Simulation summary

- graphite (C) (P63/mmc), Co substituting for C (site 1 of 2), 6.25% Co: AK13 calculated energy gap between occupied and unoccupied states 0.000 eV
- Ag3AsS4 (Pmn21): TASK calculated energy gap between occupied and unoccupied states 1.330 eV
- Cu$_3$AsS$_4$ (Pmn2$_1$, #31), tellurium-for-sulfur substitution (site 2 of 3), substituted fraction x = 1/16: hybrid DFT (HSE06) (remark: doubtful: the result may owe much to the strain of another method's geometry) calculated energy gap between occupied and unoccupied states 0.692 eV
- Pb3CdS2Se2 (R-3m), Ga substituting for Cd, 1 in 4: hybrid DFT (HSE06) calculated energy gap between occupied and unoccupied states 0.000 eV
- In$_7$N$_2$PAs$_4$ (Imm2, #44): hybrid DFT (HSE06) calculated energy gap between occupied and unoccupied states 0.046 eV
- In$_3$PAs$_2$ (Pm, #6), zinc-for-indium substitution (site 4 of 6), substituted fraction x = 1/12: PBEsol+D3 calculated energy gap between occupied and unoccupied states 0.000 eV
- BiIn$_3$Te$_6$, neutral tellurium on the indium site (6-fold site) in a sheet, periodic cell with 40 atoms: DFT (PBEsol) calculated energy gap between occupied and unoccupied states 0.000 eV
- Sc$_3$In$_2$Ga$_2$N$_7$ (R3m, #160), silicon-for-nitrogen substitution (site 3 of 7), x_Si = 4.76%: MS0 calculated energy gap between occupied and unoccupied states 0.000 eV
- Cs2MgFeC6N6 (Fm-3m), neutral N vacancy, 32-atom cell: DD-PBE0 calculated energy gap between occupied and unoccupied states 3.730 eV, total spin magnetic moment of the cell 1 μ_B, maximum local spin moment 0.507 μ_B
- Cs4Fe2O5 (C2/c), Mg substituting for Fe, 1 in 8: hybrid DFT (HSE06) (remark: not the ground state) calculated energy gap between occupied and unoccupied states 1.680 eV, total spin magnetic moment of the cell 34 μ_B, maximum local spin moment 3.865 μ_B
- Ag$_8$Hg$_4$Ge$_4$PS$_{15}$ (Cm, #8): DFT (r2SCAN) calculated energy gap between occupied and unoccupied states 0.000 eV
- Sr3Bi2 (P-3m1), Ge substituting for Bi, 1 in 12: r2SCAN0 calculated energy gap between occupied and unoccupied states 1.114 eV, total spin magnetic moment of the cell 1 μ_B, maximum local spin moment 0.452 μ_B
- ordered PbS$_{0.625}$Se$_{0.375}$ (P$\bar{1}$, #2), neutral vacancy on the sulfur sublattice (site 2 of 3), periodic cell with 32 atoms: DFT (PBEsol) calculated energy gap between occupied and unoccupied states 0.000 eV
- Pb$_7$SnS$_6$Se$_2$ (P2/m, #10): DFT (PBEsol) calculated energy gap between occupied and unoccupied states 0.060 eV
- barium iron tantalate (Fm$\bar{3}$m, #225), nickel-for-iron substitution, substituted fraction x = 1/4: r2SCAN+rVV10 (remark: not the ground state) calculated energy gap between occupied and unoccupied states 0.000 eV
- Sc$_4$RuZn (P4/mmm, #123), neutral ruthenium on the scandium site (4-fold site), periodic cell with 24 atoms: hybrid DFT (HSE06) calculated energy gap between occupied and unoccupied states 0.000 eV, maximum local spin moment 0.955 μ_B